Within a search for other structures (r2SCAN, from learned potentials' guesses), Hg2ZnTe3 [Cc] is found to have an energy above this phase of the most stable alternative polymorph from a structure search of 0.0 meV/atom. FeSiB [No. 12] was studied in a search for other structures (r2SCAN, from learned potentials' guesses), where its energy above this phase of the most stable alternative polymorph from a structure search equals -16 meV/atom. Hf3Ir [No. 121] was studied in a search for other structures (r2SCAN+rVV10, from learned potentials' guesses), where its energy above this phase of the most stable alternative polymorph from a structure search equals 36 meV/atom.